* dehydrated a-SiO2 (1.4 free OH nm⁻², strained and exposed Si), reaction O-H* + HfCl4 → O-HfCl3* + HCl at a full inhibitor layer of butanethiol (bound by BuSH → C4H9S* + H*; 0.7 per nm²), lateral cell area 1.45 nm², under 10 Pa of gas: transition-state theory on optB88-vdW//r2SCAN+rVV10 (remark: not checked against measurements; one patch of a glass that a learned potential made; the slab has a lower form; with estimated vibrations) log10 of the net turnover frequency in s⁻¹ at 150 °C, neglecting competing reactions 3.5, log10 of the net turnover frequency in s⁻¹ at 250 °C, neglecting competing reactions 2.8, log10 of the net turnover frequency in s⁻¹ at 350 °C, neglecting competing reactions 2.3